DFT results

When tetragonal TiNi2Pd (P4/mmm) is calculated with MACE-MPA-0 (machine-learned potential), the TiPd3–TiNi3 mixing energy (Pm-3m endmembers as reference) is 45.48 meV/atom.